Calculated properties

crystal  space group  case  method  remark  work function [eV]
rhodium silver fluoride (RhAg$_{2}$F$_{8}$)  C2/m  (100) slab, film 4.8 angstroms in thickness  DFT-HSE06  doubtful  7.20
ScPt$_{3}$Ga$_{3}$ intermetallic  R-3  (10-11) slab, film 11.0 angstroms in thickness  DFT-HSE06  -  4.32
YbAu$_{3}$ intermetallic  Pmmn  (100) slab, film 7.4 angstroms in thickness  DFT-HSE06  -  3.96
Ga2Al3  R-3m  (10-11) surface, 5.0 Å film  r2SCAN+SOC  -  3.98
CaTi$_{2}$Ir$_{2}$ intermetallic  I4/mmm  (100) slab, film 4.2 angstroms in thickness  TASK  -  2.64
titanium ruthenium silicide (TiRu$_{2}$Si)  -  slab cut parallel to the (110) plane, ≈15-Å-thick layer  WC  -  4.21
Ru$_{3}$CoAl$_{4}$ intermetallic  I4/mmm  (100) slab, film 8.3 angstroms in thickness  r2SCAN+rVV10  -  4.83
MoReS3Te  Pm  sheet, 2 layers  rVV10  doubtful  4.03
lanthanum scandium selenide (LaScSe$_{2}$)  R-3m  (11-20) slab, film 7.9 angstroms in thickness  r2SCAN+D3(BJ)+SOC  -  2.66
strontium magnesium palladium silicide (SrMgPdSi$_{2}$)  I-4m2  (100) slab, film 4.2 angstroms in thickness  r2SCAN+rVV10  -  2.77
ScHfN  P3m1  (11-20) surface, 4.8 Å film  DFT-HSE06  -  3.08
SrCaAuN  Cmcm  (001) surface, 9.8 Å film  DFT-r2SCAN  doubtful  3.04
MgTi$_{2}$Ga$_{2}$ intermetallic  P4/mbm  (100) slab, film 3.5 angstroms in thickness  r2SCAN-L  -  4.00
Ag$_{3}$SeF$_{2}$  Immm  (010) slab, film 10.3 angstroms in thickness  DFT-PBEsol  -  5.25
δ′-dititanium nitride  -  (101) slab, film 11.2 angstroms in thickness  DFT (LDA)  -  2.71
TaMoN  P4/nmm  (110) surface, 6.5 Å film  DFT-HSE06  -  3.79